DFT results

At the r²SCAN+D3(BJ) level, InGa5Sb6 in P3m1 (-3% biaxial strain in the (10-10) plane, other dimensions held) shows an elastic strain energy of 23.66 meV atom⁻¹ and an average in-plane stress (tensile positive) of -4.574 GPa.
According to r²SCAN+SOC, cubic Ca2Ta2O7 in #227 (ε_[111] = -4.5%, uniaxial) has an elastic strain energy of 24.12 meV atom⁻¹ and a uniaxial stress (+ tensile, − compressive) of -13.23 GPa.
At the SevenNet-0 (machine-learned potential) level, orthorhombic SrCaPt2Ga in #44 (biaxially strained by -1.5% in the (010) plane, cell otherwise fixed) shows an elastic strain energy of 5.156 meV atom⁻¹ and an average in-plane stress (tensile positive) of -2.492 GPa.
According to OFR2, tetragonal BeZn3Te4 in #121 ((001) in-plane biaxial strain of +2%) has an elastic strain energy of 4.034 meV atom⁻¹ and an average in-plane stress (tensile positive) of 1.442 GPa.
At the DFT (PBEsol) level, rhombohedral MgGeN2 in #160 ((10-10) in-plane biaxial strain of +2%) shows an elastic strain energy of 7.823 meV atom⁻¹ and an average in-plane stress (tensile positive) of 5.125 GPa.
According to r2SCAN meta-GGA, MgSiO3 ilmenite (ε_[1-100] = +1.5%, uniaxial) has an elastic strain energy of 2.337 meV atom⁻¹ and a uniaxial stress (+ tensile, − compressive) of 5.665 GPa.
At the rVV10 level, tetragonal PbO in #87 (+1.2% [100]/[001] shear strain) shows an elastic strain energy of 0.060 meV atom⁻¹ and a shear stress σ_s of 0.069 GPa.
At the Stillinger-Weber (force field) level, trigonal Cd3Hg3Se5Te in #156 (biaxially strained by -1.5% in the (10-10) plane, cell otherwise fixed) shows an elastic strain energy of 4.834 meV atom⁻¹ and an average in-plane stress (tensile positive) of -1.837 GPa.
According to PET-OMat-S (machine-learned potential), rhombohedral ordered Ga0.5Al0.5N in #160 (biaxially strained by +2% in the (10-10) plane, cell otherwise fixed) has an elastic strain energy of 12.04 meV atom⁻¹ and an average in-plane stress (tensile positive) of 8.238 GPa.
At the DFT (PBEsol) level, GaBNP in Pmc21 (-2.4% uniaxial strain along [100]) shows an elastic strain energy of 6.463 meV atom⁻¹ and a uniaxial stress (+ tensile, − compressive) of -7.216 GPa.
At the PET-OMAD-S (machine-learned potential) level, rhombohedral ordered Mg0.5Cd0.5S0.5Se0.5 in #160 ((0001) in-plane biaxial strain of -2.25%) shows an elastic strain energy of 7.083 meV atom⁻¹ and an average in-plane stress (tensile positive) of -2.050 GPa.
At the PET-OMat-S+D3(BJ) (machine-learned potential) level, trigonal Sn3Pt2S8Se2 in #156 (ε_[11-20] = -1.5%, uniaxial) shows an elastic strain energy of 1.746 meV atom⁻¹ and a uniaxial stress (+ tensile, − compressive) of -1.831 GPa.
According to optPBE-vdW, tetragonal ordered Ge0.25Si0.75 in #115 ((001) in-plane biaxial strain of -0.75%) has an elastic strain energy of 1.208 meV atom⁻¹ and an average in-plane stress (tensile positive) of -1.197 GPa.
According to PBEsol+D3, wurtzite ZnS (biaxially strained by +2% in the (10-10) plane, cell otherwise fixed) has an elastic strain energy of 8.933 meV atom⁻¹ and an average in-plane stress (tensile positive) of 3.636 GPa.
At the r2SCAN meta-GGA level, trigonal K4SeSO6 in #156 ((0001) in-plane biaxial strain of -2%) shows an elastic strain energy of 2.963 meV atom⁻¹ and an average in-plane stress (tensile positive) of -1.295 GPa.
According to r²SCAN+D4+SOC, tetragonal RbMgH2F in #123 (ε_[110] = +1.5%, uniaxial) has an elastic strain energy of 0.815 meV atom⁻¹ and a uniaxial stress (+ tensile, − compressive) of 1.269 GPa.
According to vdW-DF-cx, trigonal AlSiCN in #156 ((0001) in-plane biaxial strain of +1.2%) has an elastic strain energy of 4.742 meV atom⁻¹ and an average in-plane stress (tensile positive) of 5.831 GPa.
At the DFT (PBEsol) level, tetragonal Ga2AlN3 in #119 ((110) in-plane biaxial strain of -1.5%) shows an elastic strain energy of 4.559 meV atom⁻¹ and an average in-plane stress (tensile positive) of -4.156 GPa.
At the PET-MAD-S 1.6 (machine-learned potential) level, trigonal ordered Mg0.75Zn0.25O in #156 (ε_[0001] = +1%, uniaxial) shows an elastic strain energy of 0.678 meV atom⁻¹ and a uniaxial stress (+ tensile, − compressive) of 1.777 GPa.
According to r²SCAN+D3(BJ), 3R-MoS2 in #160 (biaxially strained by -2.4% in the (0001) plane, cell otherwise fixed) has an elastic strain energy of 20.75 meV atom⁻¹ and an average in-plane stress (tensile positive) of -7.891 GPa.
At the rigid-ion Morse (force field) level, α-Li2O (ε_[110] = +2.4%, uniaxial) shows an elastic strain energy of 2.166 meV atom⁻¹ and a uniaxial stress (+ tensile, − compressive) of 3.514 GPa.
According to SG4, hexagonal GeO2 ((0001) in-plane biaxial strain of -3%) has an elastic strain energy of 6.162 meV atom⁻¹ and an average in-plane stress (tensile positive) of -2.107 GPa.
At the WC level, NaICl2 in C2/c (-1% biaxial strain in the (001) plane) shows an elastic strain energy of 0.528 meV atom⁻¹ and an average in-plane stress (tensile positive) of -0.165 GPa.
At the DFT (PBEsol) level, orthorhombic HgBe3S2Se2 in #25 ((001) in-plane biaxial strain of -1.6%) shows an elastic strain energy of 3.354 meV atom⁻¹ and an average in-plane stress (tensile positive) of -1.914 GPa.